DFT results

DD-r2SCANH run on KLiSO4 in P31c, Zn substitutional on Li, 1 of 6 replaced (remark: doubtful) finished: calculated widest gap near the Fermi level = 4.676 eV